Bi4MgS7 (C2/m) by HSE06 with spin-orbit coupling => computed band gap Eg 0.94 eV
K2Ba3Hf2O5ClF5 (P4/nmm) by r2SCAN => average volume per atom 17.4 A^3/atom
HgPt4Te3 (P-3m1) by r2SCAN => magnetic moment per atom 0.00 μ_B/atom
CuMgZn2AlSe2S3 (C2221) by HSE06 => E_f -1.03 eV per atom